Q: What does r2SCAN+rVV10 give for the initially bare bixbyite Y2O3(111) surface at an adsorbed HF coverage of 6.2 nm⁻² (cell area 1.94 nm²) (remark: a rebuilt layer, which a real surface needn't reach)?
A: The mean Bader charge before modification of surface Y bonded to 1 F of the added atoms is 2.20 e, the mean Bader charge of surface Y bonded to 1 added F, after modification is 2.25 e, the mean interatomic distance, prior to modification, along the Y–O back bonds that stay intact, for surface Y binding 1 added F is 2.280 Å and the average length of the unbroken Y–O back bonds after surface modification, for surface Y atoms with 1 added F attached is 2.327 Å.